{"compound": "a C dangling bond (backed by three C, a C on a Si site of the top layer) with added H near the interface of SiO2 on the polar faces of 4H-SiC (model 4)", "system": "1.1 Å into the 4H-SiC from interface 1, the Si face, (0001), of 4H-SiC against SiO2", "method": "hybrid DFT (HSE06)", "remark": "one site in one model; a lower structure may be missing; this method missed its lab check", "binding energy (positive if bound) relative to interstitial H 7.2 Å into the 4H-SiC (Fermi level at the VBM of 4H-SiC) [eV]": 0.98, "binding energy (positive if bound) relative to interstitial H 7.2 Å into the 4H-SiC (Fermi level at mid-gap of 4H-SiC) [eV]": 4.03, "binding energy (positive if bound) relative to interstitial H 7.2 Å into the 4H-SiC (Fermi level at the CBM of 4H-SiC) [eV]": 2.88}